r²SCAN gives a Sn dopant on a Ga site (SnGa) in intermetallic Ga2Al3 (space group #12) (1 in 16) (remark: doubtful: it includes the strain energy of another functional's geometry) a substitutional energy of 0.73 eV.
PET-OMAD-S (machine-learned potential) predicts that In substituting for Cd in rock-salt CdS (space group Fm-3m) (1 in 16) has a substitutional energy of -0.18 eV.
MACE-MPA-0 (machine-learned potential) gives a S dopant on a N site (SN) (next to 3 Ga and 1 In) in indium gallium aluminum nitride (In2GaAl2N5) (space group #160) (1 in 15) a substitutional energy of 0.28 eV.
GGA-PBE gives a Br dopant on a Se site (BrSe) (site 1 of 2) in Cd3S2Se (space group #156) (1 in 6) a substitutional energy of 0.46 eV.
GGA-PBE predicts that a B dopant on a Ge site (BGe) (next to 1 Ge and 3 Sn) in tin germanide (SnGe3) (space group #160) (1 in 21) (remark: doubtful: it includes the strain energy of another functional's geometry) has a substitutional energy of 0.90 eV.
GGA-PBEsol predicts that an In dopant on a Cd site (InCd) in beryllium cadmium oxide (Be3CdO4) (space group #6) (1 in 4) has a substitutional energy of 0.30 eV.
PET-OMat-S (machine-learned potential) gives a Zr dopant on a Hf site (ZrHf) in hafnium titanium nitride (HfTiN) (space group #65) (1 in 8) a substitutional energy of 0.06 eV.
GGA-PBEsol gives Al substituting for Sn in rutile SnO2 (space group P42/mnm) (1 in 8) a substitutional energy of -1.15 eV.
GGA-PBEsol predicts that a Zn dopant on a Fe site (Zn_Fe) in intermetallic VWFe4Al2 (space group #123) (1 in 16) has a substitutional energy of 1.43 eV.
MACE-MPA-0 (machine-learned potential) predicts that a Hf dopant on a Ti site (HfTi) in strontium titanium tantalum oxide (Sr2TiTaO6) (space group #123) (1 in 4) has a substitutional energy of -0.65 eV.
LDA predicts that a Si dopant on a Ga site (SiGa) in indium gallium aluminum arsenide (In2GaAlAs4) (space group #160) (1 in 4) has a substitutional energy of 1.15 eV.
GGA-PBEsol predicts that a Cl dopant on a S site (ClS) (next to 4 Y) in potassium yttrium copper sulfide (KY2CuS4) (space group #63) (1 in 16) has a substitutional energy of 0.32 eV.
PET-OMat-S (machine-learned potential) predicts that a N dopant on a C site (NC) in magnesium carbide (MgC2) (space group #139) (1 in 16) has a substitutional energy of -1.29 eV.
LDA predicts that a Si dopant on an As site (SiAs) (next to 4 Ga) in InGaPAs (space group #160) (1 in 8) (remark: doubtful: it includes the strain energy of another functional's geometry) has a substitutional energy of 1.24 eV.
PBE+D3 predicts that a Ba dopant on a Sr site (BaSr) (next to 5 P and 1 Sn) in Sr4Sn2BiSbP4 (space group #42) (1 in 8) (remark: doubtful: it includes the strain energy of another functional's geometry) has a substitutional energy of 0.16 eV.
GGA-PBEsol predicts that a Te dopant on an As site (TeAs) in K2Be2AsP (space group #187) (1 in 4) has a substitutional energy of 0.57 eV.